Calculated properties

* rock-salt NbC, substitutional Cl impurity at the C site, 1 in 16: r2SCAN meta-GGA ΔE_sub 1.30 eV
* rhombohedral AlF3, substitutional O impurity at the F site, 1 in 24: DFT (PBEsol) ΔE_sub 3.85 eV
* Tl3ClBr2 [C2/m], substitutional I impurity at the Cl site, 1 in 5: DFT (PBEsol) ΔE_sub 0.47 eV
* Nb3B2 [P4/mbm], Ga substituting for B, 1 in 12: r2SCAN+SOC ΔE_sub 1.74 eV
* Al8C3N4 [R-3m], substitutional Fe impurity at the Al site (next to 1 C and 3 N), 1 in 24: DFT-LDA (remark: doubtful: it includes the strain energy of another functional's geometry) ΔE_sub 3.55 eV
* Rb2OsF2Br4 [C2/m], substitutional vanadium impurity at the Os site, 1 in 4: HSE06 hybrid DFT (remark: doubtful: it includes the strain energy of another functional's geometry) ΔE_sub -4.66 eV
* HfZrNb2N4 [P3m1], substitutional W impurity at the Nb site (site 1 of 2), 1 in 8: HSE06 hybrid DFT ΔE_sub 2.44 eV
* Rh7Sn [Fm-3m], substitutional Sb impurity at the Sn site, 1 in 4: BEEF-vdW (remark: doubtful: it includes the strain energy of another functional's geometry) ΔE_sub 0.05 eV
* β-InSe, substitutional Mo impurity at the In site, 1 in 16: rVV10 ΔE_sub 2.53 eV
* BSF [P21/m], substitutional Se impurity at the S site, 1 in 16: r2SCAN+D3(BJ)-ATM (remark: doubtful: the cell isn't fully relaxed) ΔE_sub 0.69 eV
* HfSi2 [C2/c], Pb substituting for Si (next to 6 Hf and 2 Si), 1 in 20: PET-OMat-S (machine-learned potential) ΔE_sub 2.40 eV
* ScInN2 [Pm], substitutional Si impurity at the In site (site 1 of 3), 1 in 6: PET-OMat-S (machine-learned potential) ΔE_sub -0.64 eV